compound & symmetry & case & method & remark & result \\
\hline
alpha-Al2O3 & R-3c & Cl on O's site next to Zr on Al's site, charge +1, spin 1/2, about C1 symmetry, nucleus: Al with 6 O at 1.84 to 2.00 Å, 3.46 Å from the atom with the most spin & r2SCAN on HSE06 geometries & - & ²⁷Al nuclear quadrupole coupling constant (NQCC) -4.63 MHz; Voronoi spin population of the atom 0.005 electrons \\
wurtzite aluminum nitride & P6$_{3}$mc, no. 186 & Ca-Ca pair (Ca$_{\mathrm{Al}}$–Ca$_{\mathrm{Al}}$), charge -1, spin 1/2, about Cs symmetry, nucleus: Al with 4 N at 1.87 to 1.90 Å, 4.5 Å from the atom with the most spin, mean of 2 alike & DD-PBE0 on HSE06 geometries & the sign means little, as η is near 1 & ²⁷Al nuclear quadrupole coupling constant (NQCC) -2.37 MHz \\